MgSi2B12 [C2/m] | HSE06 | computed least direct gap 3.01 eV
tetragonal La1 Ru1 Si1 [No. 129] | r²SCAN | shear modulus 41 GPa | Young's modulus 103 GPa
tetragonal SrMoO₄, (001) face | r²SCAN | surface energy 0.52 J/m²
Ge2Nb9S6 [P-62m], (11-20) surface | PBEsol | surface energy 1.11 J/m²
hexagonal As14 Hf13 Ta1 [No. 173] | r²SCAN | volume 19.6 Å³ per atom
cubic Hg1 K2 Te1 [No. 225], (210) face | r2SCAN+rVV10 | surface energy 0.39 J/m²
orthorhombic Ga1 Sb1 Te1 Zn1 [No. 31] | HSE06 | computed least direct gap 1.49 eV
triclinic Ag16 Al7 Ga8 Pr1 Se32 [No. 1] | HSEsol (remark: 4f levels left out) | computed band gap 1.78 eV